Simulation summary

Calculations on a neutral Zn-on-Mg antisite in MgLaZn2In (I-4m2) (25-atom cell, from the pure elements) with LDA (remark: doubtful: it includes the strain energy of another functional's geometry) yield a formation energy of 0.18 eV.
Calculations on Au replacing Cd (AuCd) in CdGe2O5 (P-1, #2) (1 in 4) with r2SCAN+rVV10 yield a net spin moment of the cell of 1 μB and a largest spin moment on one atom of 0.533 μB.
With HSE06, we obtain for a neutral Ge-site vacancy (VGe) (site 5 of 5) in SnGe5 (P-3m1, #164) (36-atom cell, Ge-rich) (remark: doubtful: it includes the strain energy of another functional's geometry) a formation energy of 2.94 eV.
With r²SCAN, we obtain for HfZr3NbN5 (Cm) a lattice constant a of 5.567 Å, a lattice constant b of 3.212 Å and a lattice constant c of 13.20 Å.
Calculations on a (001)-oriented Ta3WMo8 surface (Immm, #71) (4.8 Å film) with SCAN+rVV10 yield a density of states within about 0.2 eV of the Fermi level of 1.540 states/eV per atom.
With GGA-PBEsol, we obtain for Cd replacing Cu (CdCu) in CuNO3 (R-3c, #167) (1 in 8) a reflectance at 589 nm of 45.68 %, a refractive index at 589 nm of 1.214, an extinction coefficient at 589 nm of 2.010, a refractive index at 193 nm of 1.490 and an extinction coefficient at 193 nm of 0.717.
Calculations on a (110)-oriented Mg2Nb2O7 surface (C2/m, #12) (5.2 Å film) with mTASK yield an electron affinity of 2.27 eV.
Calculations on Cl replacing Se (ClSe) in CsGaSe2 (C2/c, #15) (1 in 16) with HSE06 yield a lattice constant a of 7.859 Å, a lattice constant b of 12.67 Å, a lattice constant c of 6.330 Å, a mean distance from the doped site to its 2 nearest neighbours of 2.813 Å and a change in volume per atom of 1.421 %.